DFT results

compound; space group; method; mean imaginary part of the interband dielectric function from 800 to 2500 nm
Sn3GaPt2Ba2; Cm; r2SCAN meta-GGA; 25
GaRh5Zr2B2; P4/mbm; r2SCAN meta-GGA; 25
PdAuZn; Cm; r2SCAN meta-GGA; 25
IrY4Se2S; Imma; r2SCAN meta-GGA; 14
Sc3ZrPt2; Pmc21; r2SCAN meta-GGA; 28
BaAg6Sb2; P4/mmm; r2SCAN meta-GGA; 24
Cu3MgP2; C2/m; r2SCAN meta-GGA; 13
RhPt2Si; C2/m; r2SCAN meta-GGA; 41
ZnV3N; Cmcm; r2SCAN meta-GGA; 48
PtTi3N; R-3c; r2SCAN meta-GGA; 38
Cr2AsSe; P-6m2; r2SCAN meta-GGA; 17
InCo2Sc2; Cmmm; r2SCAN meta-GGA; 27
MgPd15In4; P4/mmm; r2SCAN meta-GGA; 31
Sn3NiLa3Ge2; P-62m; r2SCAN meta-GGA; 38
NiPt; Pmmn; r2SCAN meta-GGA; 45
Ti2C; R-3m; r2SCAN meta-GGA; 28
Bi2InS4; Pbam; r2SCAN meta-GGA; 5.6
NbNiRuGa; I-4m2; r2SCAN meta-GGA; 37
ZnCu3Pt4; I4/mmm; r2SCAN meta-GGA; 40
BaSr2Zn2Si2; R-3m; r²SCAN+rVV10; 13
PdRhNiTi; Pmmm; r2SCAN meta-GGA; 28
Au15Ag2Ca2; R-3m; r2SCAN meta-GGA; 28
RuNiMg2Sb2; Ibam; r2SCAN meta-GGA; 20
SnAuAg6; Pmm2; r2SCAN meta-GGA; 51
Pd8CuIn2; C2/m; r2SCAN meta-GGA; 42
RuNiHf2; P4/mmm; r2SCAN meta-GGA; 35
AlGaZn4Pt2; P-6m2; r2SCAN meta-GGA; 13
La4Si2Sb; I-42d; r2SCAN meta-GGA; 18
AuY3Se2; Immm; r²SCAN+rVV10; 14
Ir3VTi4; Pmmm; r2SCAN meta-GGA; 44
CuY2Ge3; Fmmm; r2SCAN meta-GGA; 20
ZnPd2Hf3; P4mm; r2SCAN meta-GGA; 44